Computed values

According to DD-PBE0 on HSE06 geometries, the complex formed by zinc substituting for aluminum and the hydrogen interstitial in alpha-aluminum oxide (charge -1, spin 1/2, about C3 symmetry, nucleus: Al with 6 O at 1.85 to 1.98 Å, 3.68 Å from the atom with the most spin, mean of 3 alike) (remark: this charge is never the stable one) has a quadrupole coupling eQVzz/h of ²⁷Al of 2.10 MHz and a net spin on the atom (in its Voronoi cell) of 0.002 electrons.
At the DD-PBE0 on HSE06 geometries level, the complex formed by hafnium substituting for aluminum and yttrium substituting for aluminum in wurtzite aluminum nitride (charge -1, spin 1, about Cs symmetry, nucleus: Al with 4 N at 1.80 to 1.92 Å, 3.27 Å from the atom with the most spin, mean of 2 alike) shows a quadrupole coupling eQVzz/h of ²⁷Al of -5.38 MHz and a net spin on the atom (in its Voronoi cell) of 0.016 electrons.
According to r2SCAN on HSE06 geometries, the complex formed by aluminum substituting for gallium and beryllium substituting for gallium in wurtzite gallium(III) nitride [No. 186] (charge 0, spin 1/2, about Cs symmetry, nucleus: Al with 4 N at 1.88 to 1.90 Å, part of the defect, 1.89 Å from the atom with the most spin) has a quadrupole coupling eQVzz/h of ²⁷Al of 4.17 MHz and a net spin on the atom (in its Voronoi cell) of -0.003 electrons.